Computed values

monoclinic Hf1 Pt1 Se6 Sn1 (Cm) by LDA (remark: doubtful: it includes the strain energy of another functional's geometry) => formation energy -0.7 eV/atom
triclinic Al1 Ga1 Mg1 Se3 Te1 (P1) by mBJ (remark: doubtful) => CBM effective mass 0.30 m_0